Simulation summary

r²SCAN predicts that Ti2NbGa4 (I4/mmm) has an average Ti Bader charge of 1.09 e, an average Nb Bader charge of 0.85 e and an average Ga Bader charge of -0.76 e.
r²SCAN+rVV10 predicts that YHBrCl (R3m) has a volume per atom of 21 A^3/atom.
r²SCAN gives Sr4CaAl9 (R-3m) a real part ε1 of the complex permittivity for 633 nm light of 0.68 and a dielectric loss factor ε″ at 633 nm wavelength of 21.
HSE06 predicts that Zr2Te3 (C2/m) has a computed band-gap energy (incl. SOC) of 0.00 eV.
r²SCAN+SOC gives BaCuPaS4 (P21/m) a valence-band spin splitting of 0.00 meV, a spin-splitting parameter α of the valence band of 0.00 eV Å, a spin splitting of the conduction band of 0.00 meV and a conduction-band spin-splitting coefficient α of 0.00 eV Å.
r²SCAN+U+rVV10 gives TlFeBr5 (P-1) an energy offset ΔE to the next same-spin valence band of 0.00 eV.
r²SCAN+rVV10 predicts that AuPS2 (Pm) has an elastic modulus c44 of 11.1 GPa, an elastic modulus c55 of 12.6 GPa, an elastic modulus c66 of 5.1 GPa, an elastic modulus c15 of -8.2 GPa, an elastic modulus c25 of -1.2 GPa and an elastic modulus c35 of 1.3 GPa.
r²SCAN+U+rVV10 gives CsNiCl3 (P63/mmc) a Ni quadrupolar coupling magnitude of 0.725 MHz, a frequency of the uppermost Ni NQR line of 0.362 MHz, a zz component of the Cl electric-field-gradient tensor in its principal axis system of -8.49 ×10²¹ V/m², an asymmetry parameter of the electric field gradient at Cl of 0.44, a Cl quadrupolar coupling magnitude of 16.8 MHz and a frequency of the uppermost Cl NQR line of 8.66 MHz.